Simulation summary

crystal & space group & system & theory & remark & result \\
\hline
BaY3Ru & - & (001) film, about 13 Å thick (on the ordered crystal's own axes), with Ca for the outermost Ba & HSE & - & density of states within about 0.2 eV of the Fermi level 0.565 states/eV per atom; spin polarisation near the Fermi level 7.67 %; largest spin moment on one atom 0.145 μB \\
(110) tetragonal C2CrTa surface & P4/mmm & 10.8 Å thick & GGA-PBEsol & doubtful & density of states within about 0.2 eV of the Fermi level 0.699 states/eV per atom; spin polarisation near the Fermi level -3.22 %; largest spin moment on one atom 1.853 μB \\
Co2NiAl3 & P3m1 & (11-20) surface, 8.1 Å film & GGA-PBEsol & - & density of states within about 0.2 eV of the Fermi level 0.784 states/eV per atom; spin polarisation near the Fermi level -44.17 %; largest spin moment on one atom 1.544 μB \\
(001) monoclinic Cu6NiSc2 surface & C2/m & 11.2 Å thick & r²SCAN & - & density of states within about 0.2 eV of the Fermi level 0.548 states/eV per atom \\
tetragonal B2FeMn2 & P4/mbm & - & r²SCAN & - & density of states within about 0.2 eV of the Fermi level 0.494 states/eV per atom; spin polarisation near the Fermi level 40.84 %; largest spin moment on one atom 2.452 μB \\
BaPt2Zn4 & - & film with its surfaces parallel to the (100) planes, slab thickness of about 8 Å, indexed in the ordered cell, Zn atoms nearest the surface replaced with Mg & DFT-LDA & - & density of states within about 0.2 eV of the Fermi level 0.380 states/eV per atom \\
Ru3Ga2Al & Cmmm & - & BLYP & - & density of states within about 0.2 eV of the Fermi level 0.858 states/eV per atom \\
(110) cubic GeMn2Ta surface & Fm-3m & 4.2 Å thick & r²SCAN+rVV10 & - & density of states within about 0.2 eV of the Fermi level 0.597 states/eV per atom; spin polarisation near the Fermi level 3.32 %; largest spin moment on one atom 3.343 μB \\
(100) orthorhombic CoGe2Zr3 surface & Pnma & 16.0 Å thick & r²SCAN & - & density of states within about 0.2 eV of the Fermi level 0.677 states/eV per atom \\
(110) tetragonal Ir5MgW4 surface & P4/mmm & 7.9 Å thick & GGA-PBEsol & - & density of states within about 0.2 eV of the Fermi level 0.897 states/eV per atom \\
Ir3Pt & P4/mmm & (110) surface, 3.8 Å film & r²SCAN & - & density of states within about 0.2 eV of the Fermi level 1.769 states/eV per atom \\
(110) tetragonal HfInSc2 surface & P4/mmm & 6.9 Å thick & GGA-PBEsol & - & density of states within about 0.2 eV of the Fermi level 1.270 states/eV per atom \\
(100) tetragonal Ag2BBaSe4 surface & I-42m & 13.6 Å thick & r²SCAN & - & density of states within about 0.2 eV of the Fermi level 0.386 states/eV per atom \\
Hf4GaSnN2 & P-6m2 & (11-20) surface, 8.0 Å film & HSE12s & - & density of states within about 0.2 eV of the Fermi level 0.309 states/eV per atom \\
(100) tetragonal SnTi2Zn surface & I4/mmm & 8.0 Å thick & rev-vdW-DF2 & - & density of states within about 0.2 eV of the Fermi level 1.066 states/eV per atom \\
tetragonal GaNiZr4 & I422 & - & GGA-PBEsol & - & density of states within about 0.2 eV of the Fermi level 1.109 states/eV per atom; shear modulus (Hill average) 23.40 GPa; Young's modulus (Hill average) 65.97 GPa; elastic constant C11 174.4 GPa; elastic constant C12 100.2 GPa; elastic constant C13 100.9 GPa \\
rhombohedral Au2Sn3 & R-3c & - & AM05 & - & density of states within about 0.2 eV of the Fermi level 0.442 states/eV per atom \\
ScZrN2 & R-3m & (11-20) surface, 11.2 Å film & r²SCAN & doubtful & density of states within about 0.2 eV of the Fermi level 0.318 states/eV per atom \\
(10-11) rhombohedral Au2InMg4 surface & R-3m & 4.0 Å thick & rev-vdW-DF2 & doubtful & density of states within about 0.2 eV of the Fermi level 0.480 states/eV per atom \\
(001) triclinic MoNb2Ti4 surface & P-1 & 18.1 Å thick & r²SCAN & - & density of states within about 0.2 eV of the Fermi level 1.308 states/eV per atom \\
(110) tetragonal Hf2MoRu surface & P4/mmm & 11.4 Å thick & mBEEF & - & density of states within about 0.2 eV of the Fermi level 1.113 states/eV per atom \\
monoclinic HfSe2TaTe2 & P2/m & two-dimensional (2D) nanosheet, 2L & r²SCAN+rVV10+SOC & - & density of states within about 0.2 eV of the Fermi level 0.448 states/eV per atom \\
(100) tetragonal AlCuPt2 surface & I4/mmm & 8.0 Å thick & r²SCAN & - & density of states within about 0.2 eV of the Fermi level 0.421 states/eV per atom \\
CoCu & P4/nmm & - & GGA-PBEsol & - & density of states within about 0.2 eV of the Fermi level 0.942 states/eV per atom; spin polarisation near the Fermi level -67.15 %; shear modulus (Hill average) 80.38 GPa; Young's modulus (Hill average) 211.4 GPa; elastic constant C11 256.6 GPa; elastic constant C12 147.8 GPa \\